DFT results

formula; case; functional; remark; diffusion activation energy [eV]
one fluorine atom introduced into the amorphous Ta50Si20N30 structure; one supercell, rate-limiting saddle of the lowest-barrier percolating path, Ta at 2.02 and 2.27 Å and N at 2.36 Å nearby, without ZPE; RPBE on rescaled r2SCAN geometries; "not checked against measurements; a most stable site has a host atom moved to another place, and a lower one may have been missed; for H in metallic glasses such barriers are mostly above the measured ones; a learned potential made the glass"; 2.34
an extra Ar atom in amorphous Ti35Si22N43; mean over cells, without zero-point energy; PBEsol on rescaled r2SCAN geometries; "not checked against measurements; a most stable site has a host atom moved to another place, and a lower one may have been missed; leaves out a cell with no converged saddle; for H in metallic glasses such barriers are mostly above the measured ones; a learned potential made the glass"; 4.05
one fluorine atom introduced into the amorphous W64B20N16 structure; one supercell, top saddle on the easiest periodic (endless) path, surrounded by W at 2.02, 2.07, 2.31, 2.41 Å, no zero-point energy; RPBE on rescaled r2SCAN geometries; "not checked against measurements; a cell of the glass isn't fully settled; the settled glass's own saddles weren't calculated, which makes the barrier unsure; a most stable site has a host atom moved to another place, and a lower one may have been missed; an unconverged hop may be higher; for H in metallic glasses such barriers are mostly above the measured ones; a learned potential made the glass"; 2.74